Q: What does PET-OMat-S (machine-learned potential) give for Tl$_{2}$CSe$_{2}$S (space group Cc) (remark: doubtful: it relaxed to a cell whose proportions differ from the given one's by over 8%)?
A: The energy of formation is -0.01 eV/atom.